Calculated properties

TiN(111), with a full layer of NH in the places of the next N versus amorphous HfO2 with 6.7 OH per nm², initial uptake of tetrakis(dimethylamido)hafnium after the inhibitor (dimethylamino)trimethylsilane (100 Pa; a full layer wherever it stays), precursor partial pressure 10 Pa | transition-state theory on optB88-vdW//r2SCAN+rVV10 (no better than guessing on published processes) (remark: r2SCAN+rVV10 missed its lab check on sticking probabilities; first steps on ideal surfaces, not a film's selectivity; one patch of a glass that a learned potential made; the limits are for a further step that takes 1 s or no time; this approach missed its lab check on selectivity; uptake on HfO2 is rough) | lower limit of log10 of the uptake rate on NH-covered TiN over that on HfO2 (150 °C): -5.2 | lower limit of log10 of the uptake rate on NH-covered TiN over that on HfO2 (250 °C): -3.8 | upper limit of log10 of the uptake rate on NH-covered TiN over that on HfO2 (150 °C): 7.7 | upper limit of log10 of the uptake rate on NH-covered TiN over that on HfO2 (250 °C): 6.5